Simulation summary

Crystal, Symmetry, Case, Functional, Adsorption energy E_ads of CO calculated using HSE06 with the D4 dispersion correction [eV]
trigonal GeSb₄Se₇, P3̄m1, (0001) surface, the study of adsorption in HSE06+D4 (starting from r2SCAN+rVV10's structures), -0.21